crystal & case & method & result \\
\hline
aqueous [Pt(C6H5N3)(H2O)3]²⁺ & square planar, singlet, ligand bound by 1 ring N, protonated at ring N; ligand, in any protonation state: benzotriazole & B3LYP-D4/C-PCM with no outer waters & length of the bond between Pt and the ring N of the ligand 1.983 angstrom; shortest platinum–water bond length 2.041 angstrom; longest Pt–water bond distance 2.076 angstrom \\
aqueous species Pt(C3H4N2)(OH)(H2O)2⁺ & square planar, singlet, ligand bound by 1 ring N, protonated at ring N; ligand, in any protonation state: imidazole & B3LYP-D4/C-PCM with no outer waters & length of the bond between Pt and the ring N of the ligand 1.988 angstrom; Pt–OH bond length 1.978 angstrom; shortest platinum–water bond length 2.096 angstrom; longest Pt–water bond distance 2.112 angstrom \\
aqueous [Pt(CH3N5)(OH)(H2O)2]⁺ & square planar, singlet, ligand bound by 1 ring N, protonated at ring N; ligand, in any protonation state: 5-aminotetrazolate & B3LYP-D4/C-PCM with no outer waters & length of the bond between Pt and the ring N of the ligand 1.994 angstrom; Pt–OH bond length 1.993 angstrom; shortest platinum–water bond length 2.081 angstrom; longest Pt–water bond distance 2.104 angstrom \\